Simulation summary

When the reaction Ru(tmm)(CO)3* → Ru(CH2C(CH)CH2)(CO)3* + H* on Ru(0001) precovered with 7.5 NH per nm² (1.59 nm² cell, tmm: trimethylenemethane) is calculated with r²SCAN+rVV10//rev-vdW-DF2 (remark: the same calculation in rev-vdW-DF2 missed its lab check on clean surfaces' barriers), the forward barrier E<sub>a</sub>,fwd, referenced to the adsorbed reactant is 0.47 eV, the transition-state energy relative to the gas-phase reactant is -2.85 eV and the TS energy shift, covered minus clean surface, gas-referenced is 0.77 eV.
When a suspended (110)-oriented film, 0.76 nm in thickness, of Cu [#225] (6 atomic layers, with 5.5 F atoms/nm² adsorbed in an ordered layer on the top face) is calculated with r²SCAN, the relaxed d_1,2 (top layer = 1) is 1.247 Å, the relaxed d_2,3 (top layer = 1) is 1.236 Å and the relaxed d_3,4 (top layer = 1) is 1.276 Å.
When a 4-atom Cu cluster on α-cristobalite SiO2(101) with 4.9 NH2 per nm² (lowest form found, unreacted with the surface) is calculated with rev-vdW-DF2 (remark: the same calculation in r2SCAN+rVV10 missed its lab check; may include a change of the surface itself; the surface is metastable, as it has a lower form; the flat form isn't level), the cluster binding energy per atom vs. separated adatoms on the surface (positive = bound) is 1.26 eV, the binding energy of one atom to the rest of the adsorbed cluster, relative to an isolated adatom (positive if bound) is 1.79 eV, the formation energy per metal atom (reference: bulk metal) is 1.56 eV, the cohesive energy per atom of the adsorbed cluster, including its bonding to the surface, vs. free atoms (positive = bound) is 2.04 eV and the splitting energy into 2-atom + 2-atom adsorbed clusters is 0.91 eV.
When the gas-phase dissociation BCl2(acac) → BCl2 + acac (acac: acetylacetonato) is calculated with B2GP-PLYP-D3(BJ)//ωB97X-D3(BJ) (remark: not checked against measurements), the BDE(0 K) is 5.78 eV.
We ran r²SCAN+rVV10 on a free-standing (01-11) film of 6 cation layers cut from hexagonal (P-3m1) La2O3 (indexed on a 3.9 × 3.9 × 6.1 Å cell, 2×1 cell, with 3 HCl taken up on each face per 55 Å² cell) (remark: not checked against measurements; sensitive to the arrangement of H) and found that its mean bond length of chlorine with 2 cation neighbours on the face of higher vacuum level E<sub>vac</sub> is 2.92 Å, its average partial charge (Bader) of Cl with cation coordination number 2 at the higher-vacuum-level termination is -0.73 e, its mean bond length of chlorine with 3 cation neighbours on the face of higher vacuum level E<sub>vac</sub> is 2.93 Å, its average partial charge (Bader) of Cl with cation coordination number 3 at the higher-vacuum-level termination is -0.73 e, its mean bond length of oxygen with 3 cation neighbours on the face of higher vacuum level E<sub>vac</sub> is 2.23 Å and its average partial charge (Bader) of O with cation coordination number 3 at the higher-vacuum-level termination is -1.29 e.
When SrSnO<sub>3</sub> (perovskite) ((110) film at +2% biaxial strain, space group Pnma, pseudocubic axes a ≤ b, single domain at 0 K and fixed strain) is calculated with LDA (remark: not checked against measurements), the Tr(ε<sub>static</sub>)/3 is 17.0, the out-of-plane static κ is 15.6, the static relative permittivity along the a axis is 15.9, the b-axis static dielectric constant is 15.9 and the static dielectric tensor component ε<sub>cc</sub> is 19.3.
When the etch step *WO2 + *Cl → WO2Cl(g) (the W is an adatom, and takes Cl from the terrace) on W(110) + 5.3 Cl nm⁻² (terrace) (1.13 nm² cell) is calculated with rev-vdW-DF2//r²SCAN+rVV10 (remark: not checked against measurements; the open-shell product is less sure), the overall barrier including desorption (largest rise from any state to a later one) is 5.08 eV.
When hydrolysis of the Si–N bond in the silicon nitride cluster model SiF<sub>3</sub>-NHSiH<sub>3</sub> by water in aqueous solution (3 further explicit waters, in pure water, associative path) is calculated with ωB97M-V/SMD//B3LYP-D4 (remark: this method missed its lab check), the electronic energy of the pre-reaction complex with respect to the separated reactants is -23.7 kJ/mol, the relative electronic energy of TS1 (Si–O bond forming, separated reactants = 0) is -24.5 kJ/mol, the ΔE<sub>elec</sub> of the first intermediate (adduct) vs. separated reactants is -44.3 kJ/mol, the ΔE<sub>elec</sub> of the H-transfer transition state TS2 vs. separated reactants is -37.9 kJ/mol, the electronic energy of the adduct intermediate IM2 with respect to the separated reactants is -50.2 kJ/mol and the electronic energy of TS3 (H transfer) relative to the separated reactants is -39.9 kJ/mol.
We ran HSE on oxygen interstitial near the heterointerface of an amorphous HfO<sub>2</sub> film on amorphous In<sub>3</sub>GaZn<sub>2</sub>O<sub>8</sub> (2.8 Å into the amorphous HfO2 from interface 1, bonded to 3 Hf + 1 O at charge +2, bonded to 3 Hf at charge -2) (remark: one site in one model; one charge is only metastable; the glass itself may hold the carrier; the defect moves or rebonds away from this site; this method missed its lab check; includes rebonding) and found that its 1D configuration coordinate offset ΔQ, charge states +2/0 is 10.4 amu^½ Å.
When single Fe atom on freestanding pristine monolayer 1T-HfSe<sub>2</sub> is calculated with rev-vdW-DF2 on r²SCAN+rVV10 geometries (remark: not checked against measurements), the ΔE‡ for passage through the sheet, relative to the landing site is 1.93 eV.
When interstitial Ca in Al2Ca [Fd-3m] is calculated with r²SCAN (remark: not checked against measurements; its lowest form is Ca on Al's site plus Al interstitial; a lower path may exist), the migration volume ΔV<sub>m</sub> is -16.3 Å^3, the ν<sub>0</sub> (Vineyard) is 15 THz and the modulus of the transition state's imaginary vibrational frequency is 1.0 THz.
We ran CCSD(T)//ωB97X-D3(BJ) on the gas-phase electron-impact dissociative ionization e + TaHCl<sub>3</sub> → TaCl<sub>3</sub>⁺ + H + 2e (remark: not checked against measurements) and found that its thermochemical threshold at 0 K is 10.38 eV.
We ran r²SCAN+rVV10 on the reaction O-H* + Mo(cht)(CO)3 → O-Mo(CO)3(cht·H)* (Mo(cht)(CO)3 = tricarbonyl(cycloheptatriene)molybdenum) on non-crystalline TiO<sub>2</sub> with 4.1 surface OH groups per square nanometer (1.46 nm² cell) (remark: this method missed its lab check on barriers; one patch of a glass that a learned potential made) and found that its energy barrier with respect to the adsorbed state is 0.73 eV and its apparent activation energy relative to the separated reactants is -0.37 eV.
We ran GGA-PBEsol on the nonpolar Pbcn phase of HfO<sub>2</sub> with 3.12% of the cations replaced by Y, 3.12% by Gd and 1.56% of the O atoms removed for charge neutrality (stress-free, one quasi-random Hf30YGdO63 cell) (remark: not checked against measurements) and found that its shortest pseudocubic lattice parameter is 4.955 Å, its intermediate pseudo-cubic cell parameter is 5.202 Å and its length of the longest pseudocubic cell edge is 5.663 Å.
We ran r²SCAN on interstitial O in a stack of amorphous HfO2 between W(110) electrodes with 6.2 more O per nm² (3.4 Å inside the electrode from interface 1, 8.8×10¹³ per cm²) (remark: one site in one model; includes a wider rearrangement of the stack; only its sign was checked against measurements) and found that its electron barrier shift (positive for an increase in effective work function) is -0.03 eV.
We ran DD-PBE0 on Cl interstitial in amorphous In-Ga-Zn-O (In:Ga:Zn = 5:1:3) (at a site where it rests at charge -1 as a chloride ion, with Cl bonded to Zn at 2.24 Å, Zn at 2.62 Å, In at 2.64 Å, Fermi level at the conduction band minimum, against ½Cl2) (remark: a learned potential made the glass; not checked against measurements; one site in one model; includes a lasting rearrangement of the glass) and found that its E<sub>form</sub>, charge state -1 is -0.97 eV.
We ran r²SCAN+rVV10 on BH<sub>3</sub> on NH-terminated TiN(111), with 1 ML NH in the next-layer N sites (coverage 1.08 per nm², intact) (remark: not checked against measurements; an idealized termination; a bond of the surface opens) and found that its adsorption energy E<sub>ads</sub>, with ½ E(B<sub>2</sub>H<sub>6</sub>) as the adsorbate reference is -0.28 eV.
We ran RPBE on a Si3≡Si• dangling bond near the Al<sub>2</sub>O<sub>3</sub>/Si(001) interface (0.5 Å into the Si from interface 2, the lower (001) face of Si against Al2O3, total charge 0, reaction: Si• + H2 → Si-H + H) (remark: one path at one site in one model; the released atom ends up bonded, not free; the same calculation in HSE06 missed its lab check) and found that its ΔE<sub>IS</sub> vs. DB⁰ + H<sub>2</sub>(g) is 0.41 eV, its transition-state energy relative to the isolated neutral dangling bond and gas-phase H<sub>2</sub> is 1.47 eV, its relative energy of the final state (zero: separated neutral dangling bond and H<sub>2</sub> gas molecule) is 0.54 eV and its asymptotic reaction energy (separated reactants to separated products) is 1.25 eV.
When substitutional Y on the Ta site in LiNbO3-type LiTaO<sub>3</sub> is calculated with r²SCAN with HSE06 band edges, the ZPL energy for electron capture by the +2 charge state is 3.98 eV, the Franck–Condon shift for electron capture at charge +2 is 3.38 eV, the average phonon energy for electron capture in charge state +2 is 46 meV, the lower bound to the Huang-Rhys S factor for electron capture at a centre in charge state +2 is 72.7 and the classical electron capture barrier for charge state +2 is 0.03 eV.
When wurtzite GaN with Mg on 8.33% of the cation sites and Ta on 4.17% of the cation sites (stress-free, one quasi-random Ga42Mg4Ta2N48 cell) is calculated with r²SCAN+rVV10, the average Born effective charge of N perpendicular to the c axis is -2.63 e and the mean Z*<sub>zz</sub> of N (z ∥ c) is -2.78 e.
We ran PBE0-D3(BJ) on the gas-phase reaction WO2F → WO2 + F and found that its reaction enthalpy at 298 K is 597.3 kJ/mol and its entropy change on reaction at a temperature of 298 K and a pressure of 1 bar is 116 J/(mol K).
When a Si–O defect pair (Si<sub>Zr</sub>–O<sub>i</sub>) in m-ZrO<sub>2</sub> (charge -2, on the O site with 3 Zr at 2.05 to 2.16 Å, atom: Zr with 8 O at 2.05 to 2.36 Å, 1.9 Å from the defect) is calculated with PBEsol ΔSCF on r²SCAN geometries (remark: such values missed their lab check, which had only other elements), the Zr 3d core-level shift relative to the perfect crystal is -0.46 eV.
When the aqueous hydrolysis of the silicon model compound SiHF<sub>2</sub>-SiH<sub>3</sub> at the Si-Si bond (3 further explicit waters, in pure water, associative path) is calculated with PBE0-D3(BJ)/SMD//B3LYP-D4 (remark: this method missed its lab check; the change with temperature is unreliable), the log10 of the per-bond transition state theory rate in s⁻¹ at 80 °C in pure H2O is -0.3 and the log10 of the per-bond transition state theory rate in s⁻¹ at 160 °C in pure H2O is 0.6.
When an O atom (bonded to 2 In, 1 Ga and 1 Zn; 2.88 Å from the defect) at interstitial H (charge -1; as H on metal; nearest metals In at 1.8 Å, Zn at 1.8 Å, In at 2.8 Å, Zn at 2.8 Å and Zn at 3.0 Å) in a-In–Ga–Zn–O with cation ratio In:Ga:Zn = 3:1:2 is calculated with r²SCAN (remark: not checked against measurements; a learned potential made the glass; usually not the lowest form at this charge; includes a lasting rearrangement of the glass; without the cell's charged background, about 0.2 eV higher per unit of positive charge; with the core hole its sign may differ), the initial-state O 1s core-level binding energy shift relative to the O average in the defect-free film is 0.66 eV and the O 1s BE shift (initial state only, same atom, defective minus pristine) is 0.09 eV.